Simulation summary

compound & symmetry & method & energy relative to the composition-weighted average of CaGe2O5 and MgGe2O5 in their P-1 forms [meV atom⁻¹] \\
\hline
CaMgGe4O10 & P1, #1 & PBE & 15.74 \\